DFT results

1. C6H7ClN2O3 [P2_1/c, monoclinic]: r2SCAN+SOC SOC-induced valence-band spin splitting 0.00 meV, α (VB spin splitting) 0.00 eV Å, spin splitting ΔCB 0.00 meV, coefficient α of the linear-in-k spin splitting in the conduction band 0.00 eV Å
2. Ca2InSbO6 [P21/c]: r2SCAN+SOC SOC-induced valence-band spin splitting 0.00 meV, α (VB spin splitting) 0.00 eV Å, spin splitting ΔCB 0.00 meV, coefficient α of the linear-in-k spin splitting in the conduction band 0.00 eV Å
3. PN2H [P2/c, monoclinic]: r2SCAN+SOC SOC-induced valence-band spin splitting 0.00 meV, α (VB spin splitting) 0.00 eV Å, spin splitting ΔCB 0.00 meV, coefficient α of the linear-in-k spin splitting in the conduction band 0.00 eV Å
4. C8H10K2N2Zn [C2/c, monoclinic]: r2SCAN+SOC SOC-induced valence-band spin splitting 0.00 meV, α (VB spin splitting) 0.00 eV Å, spin splitting ΔCB 0.00 meV, coefficient α of the linear-in-k spin splitting in the conduction band 0.00 eV Å
5. TlC6OF5 [P-1, triclinic]: r2SCAN+SOC SOC-induced valence-band spin splitting 0.00 meV, α (VB spin splitting) 0.00 eV Å, spin splitting ΔCB 0.00 meV, coefficient α of the linear-in-k spin splitting in the conduction band 0.00 eV Å
6. C14H15FO3S [P-1, triclinic]: r2SCAN+SOC SOC-induced valence-band spin splitting 0.00 meV, α (VB spin splitting) 0.00 eV Å, spin splitting ΔCB 0.00 meV, coefficient α of the linear-in-k spin splitting in the conduction band 0.00 eV Å
7. LiAgSiF6 [P-31c, trigonal]: r2SCAN+SOC SOC-induced valence-band spin splitting 0.00 meV, α (VB spin splitting) 0.00 eV Å, spin splitting ΔCB 0.00 meV, coefficient α of the linear-in-k spin splitting in the conduction band 0.00 eV Å
8. NaNb3O8 [Ibam, orthorhombic]: r2SCAN+SOC SOC-induced valence-band spin splitting 0.00 meV, α (VB spin splitting) 0.00 eV Å, spin splitting ΔCB 0.00 meV, coefficient α of the linear-in-k spin splitting in the conduction band 0.00 eV Å
9. Sc3C2Br [P6_3/mmc, hexagonal]: r2SCAN+SOC SOC-induced valence-band spin splitting 0.00 meV, α (VB spin splitting) 0.00 eV Å, spin splitting ΔCB 0.00 meV, coefficient α of the linear-in-k spin splitting in the conduction band 0.00 eV Å
10. Ca2BiInO6 [R-3, rhombohedral]: r2SCAN+SOC SOC-induced valence-band spin splitting 0.00 meV, α (VB spin splitting) 0.00 eV Å, spin splitting ΔCB 0.00 meV, coefficient α of the linear-in-k spin splitting in the conduction band 0.00 eV Å
11. Ta3TeI3Br4 [P3m1, trigonal]: r2SCAN+SOC SOC-induced valence-band spin splitting 11 meV, α (VB spin splitting) 0.15 eV Å, spin splitting ΔCB 23 meV, coefficient α of the linear-in-k spin splitting in the conduction band 0.09 eV Å
12. Ba5V3O12F [P6_3/m, hexagonal]: r2SCAN+SOC SOC-induced valence-band spin splitting 0.00 meV, α (VB spin splitting) 0.00 eV Å, spin splitting ΔCB 0.00 meV, coefficient α of the linear-in-k spin splitting in the conduction band 0.00 eV Å
13. Ba2Ti6O11N2 [Cm, monoclinic]: r2SCAN+SOC SOC-induced valence-band spin splitting 0.00 meV, spin splitting ΔCB 0.00 meV
14. RhAsS4 [C2/m, monoclinic]: r2SCAN+SOC SOC-induced valence-band spin splitting 0.00 meV, α (VB spin splitting) 0.00 eV Å, spin splitting ΔCB 0.00 meV, coefficient α of the linear-in-k spin splitting in the conduction band 0.00 eV Å
15. K2Sr3Si3O10 [C2/c]: r2SCAN+SOC SOC-induced valence-band spin splitting 0.00 meV, α (VB spin splitting) 0.00 eV Å, spin splitting ΔCB 0.00 meV, coefficient α of the linear-in-k spin splitting in the conduction band 0.00 eV Å
16. CsGaCr2O8 [C2/m]: r2SCAN+SOC SOC-induced valence-band spin splitting 0.00 meV, α (VB spin splitting) 0.00 eV Å, spin splitting ΔCB 0.00 meV, coefficient α of the linear-in-k spin splitting in the conduction band 0.00 eV Å
17. RbLiLa2S4 [Cmcm, orthorhombic]: r2SCAN+SOC SOC-induced valence-band spin splitting 0.00 meV, α (VB spin splitting) 0.00 eV Å, spin splitting ΔCB 0.00 meV, coefficient α of the linear-in-k spin splitting in the conduction band 0.00 eV Å
18. Tl2CeS3 [C2/m]: r2SCAN+SOC SOC-induced valence-band spin splitting 0.00 meV, α (VB spin splitting) 0.00 eV Å, spin splitting ΔCB 0.00 meV, coefficient α of the linear-in-k spin splitting in the conduction band 0.00 eV Å
19. CsReO4 [Pnma]: r2SCAN+SOC SOC-induced valence-band spin splitting 0.00 meV, α (VB spin splitting) 0.00 eV Å, spin splitting ΔCB 0.00 meV, coefficient α of the linear-in-k spin splitting in the conduction band 0.00 eV Å
20. K6WP4 [P6_3mc, hexagonal]: r2SCAN+SOC SOC-induced valence-band spin splitting 0.00 meV, spin splitting ΔCB 0.00 meV
21. C10H6ClNO [P2_1/c, monoclinic]: r2SCAN+SOC SOC-induced valence-band spin splitting 0.00 meV, α (VB spin splitting) 0.00 eV Å, spin splitting ΔCB 0.00 meV, coefficient α of the linear-in-k spin splitting in the conduction band 0.00 eV Å
22. LiSrLaO3 [Pnma, orthorhombic]: r2SCAN+SOC SOC-induced valence-band spin splitting 0.00 meV, α (VB spin splitting) 0.00 eV Å, spin splitting ΔCB 0.00 meV, coefficient α of the linear-in-k spin splitting in the conduction band 0.00 eV Å
23. C5H8ClN5O6 [P-1]: r2SCAN+SOC SOC-induced valence-band spin splitting 0.00 meV, α (VB spin splitting) 0.00 eV Å, spin splitting ΔCB 0.00 meV, coefficient α of the linear-in-k spin splitting in the conduction band 0.00 eV Å
24. NaCaTaS4 [P2_1/m, monoclinic]: r2SCAN+SOC SOC-induced valence-band spin splitting 0.00 meV, α (VB spin splitting) 0.00 eV Å, spin splitting ΔCB 0.00 meV, coefficient α of the linear-in-k spin splitting in the conduction band 0.00 eV Å